| Crystal | Symmetry | Case | Theory | Remark | Result |
|---|---|---|---|---|---|
| elemental bismuth-IV | Cmce | +1.5% axial strain in the [001] direction | PBEsol | doubtful | energy relative to the unstrained structure 1.407 meV per atom |
| PdRhLaSbAs | P4/nmm | -1.5% equibiaxial strain in (001) | PET-OMat-S (machine-learned potential) | - | energy relative to the unstrained structure 4.029 meV per atom; average of the two in-plane principal stresses (tension taken as positive) -2.122 GPa |
| columbium | Im-3m | under +3.6% shear between [110] and [001] | r2SCAN | doubtful: the k-mesh, or the interpolation on it, may be too coarse | energy relative to the unstrained structure 0.907 meV per atom; shear stress σs 0.473 GPa |
| HfZn3Ga3 | R-3m | -1.5% biaxial strain in the (0001) plane, other dimensions held | PET-MAD-S 1.6 (machine-learned potential) | - | energy relative to the unstrained structure 5.794 meV per atom; average of the two in-plane principal stresses (tension taken as positive) -3.617 GPa |
| TiNbW2Al12 | Pmmm | +1% uniaxial strain along [100] | PET-OMAD-S (machine-learned potential) | - | energy relative to the unstrained structure 0.605 meV per atom; σ (uniaxial, tension positive) 1.249 GPa |
| In4Cu4Se7S | Imm2 | -1.2% axial strain in the [010] direction | SG4 | - | energy relative to the unstrained structure 0.698 meV per atom; σ (uniaxial, tension positive) -0.771 GPa |
| Mg2Ba2Sb3 | C2/m | -0.5% axial strain in the [001] direction | PBEsol | - | energy relative to the unstrained structure 0.171 meV per atom; σ (uniaxial, tension positive) -0.312 GPa |
| NiPt3S8 | R-3m | +2.4% biaxial strain parallel to (10-10), zero out-of-plane strain | rev-vdW-DF2 | - | energy relative to the unstrained structure 6.879 meV per atom; average of the two in-plane principal stresses (tension taken as positive) 2.438 GPa |